| crystal | space group | system | theory | remark | result |
|---|---|---|---|---|---|
| cubic In$_{2}$O$_{3}$ | - | substitutional bismuth impurity at the indium site, In site (6 × O, 2.13–2.23 Å), q = 0 | r2SCAN | such values missed their lab check, which had only other elements | initial-state In 3d core-level binding-energy shift relative to the perfect crystal, averaged over 6 atoms 3.4 Å from the defect center 0.04 eV; initial-state chemical shift of the indium 3d binding energy for one atom 3.9 Å from the centre of the defect, referenced to the perfect lattice 0.02 eV; initial-state chemical shift of the indium 3d binding energy for one atom 5.1 Å from the centre of the defect, referenced to the perfect lattice -0.05 eV |
| monoclinic InGaZnO$_{4}$ | #10 | indium-on-gallium antisite defect, ordered rows of gallium and zinc, defect charge 0 | r2SCAN | such values missed their lab check, which had only other elements | initial-state chemical shift of the indium 3d binding energy for one atom 0.0 Å from the centre of the defect, referenced to the perfect lattice 0.11 eV; initial-state chemical shift of the gallium 2p binding energy for one atom 3.1 Å from the centre of the defect, referenced to the perfect lattice -0.03 eV; initial-state Zn 2p core-level binding-energy shift relative to the perfect crystal, averaged over 2 atoms 3.2 Å from the defect center 0.00 eV; initial-state Ga 2p core-level binding-energy shift relative to the perfect crystal, averaged over 2 atoms 3.4 Å from the defect center -0.05 eV; initial-state Zn 2p core-level binding-energy shift relative to the perfect crystal, averaged over 4 atoms 3.4 Å from the defect center -0.02 eV; initial-state chemical shift of the indium 3d binding energy for one atom 3.7 Å from the centre of the defect, referenced to the perfect lattice 0.00 eV |